## amorphous multicomponent oxide with In, Ga and Zn cations in a mole ratio of 3:2:1, O atom (bonded to 3 In and 1 Ga; 3.09 Å from the defect) (the higher in coupling of 2 such) at interstitial H (charge +1; as a hydroxyl; nearest metals Ga at 2.4 Å, In at 2.6 Å, Ga at 2.7 Å, Ga at 3.1 Å and Ga at 3.2 Å)
LAK on r2SCAN geometries results
remark: such values missed their lab check; a learned potential made the glass; includes a lasting rearrangement of the glass
quadrupole coupling C_Q of ¹⁷O: 3.45 MHz

## a-GaZnO (Ga:Zn = 5:1), O atom (bonded to 2 Ga and 1 Zn; 3.60 Å from the defect) at interstitial H (charge -1; as a hydroxyl; nearest metals Zn at 2.5 Å, Ga at 2.5 Å, Zn at 2.6 Å, Ga at 2.8 Å and Ga at 3.0 Å)
LAK on r2SCAN geometries results
remark: such values missed their lab check; a learned potential made the glass; metals trap two of the electrons
quadrupole coupling C_Q of ¹⁷O: 5.75 MHz

## amorphous multicomponent oxide with In, Ga and Zn cations in a mole ratio of 1:4:1, O atom (bonded to 3 Ga and 1 Zn; 3.56 Å from the defect) at an O vacancy holding two H (charge +2; as one H on metal and a hydroxyl; the missing O was bonded to 3 Ga and 1 Zn; nearest metals Ga at 1.8 Å, Ga at 2.0 Å, Ga at 2.4 Å, Zn at 2.7 Å and Ga at 3.5 Å)
HSE06 on r2SCAN geometries results
remark: such values missed their lab check; a learned potential made the glass
quadrupole coupling C_Q of ¹⁷O: -2.70 MHz

## a-InZnO (In:Zn = 2:1), O atom (bonded to 2 In and 1 Zn; to 3 In and 1 Zn without the defect; 3.68 Å from the defect) at interstitial H (charge -1; as a hydroxyl; nearest metals Zn at 2.5 Å, In at 2.6 Å, In at 2.6 Å, Zn at 2.7 Å and In at 2.9 Å)
HSE06 on r2SCAN geometries results
remark: such values missed their lab check; a learned potential made the glass; it may ionize in a larger cell; metals trap two of the electrons, and in HSE06 such forms are almost never as stable as charge +1; includes a lasting rearrangement of the glass
quadrupole coupling C_Q of ¹⁷O: 4.31 MHz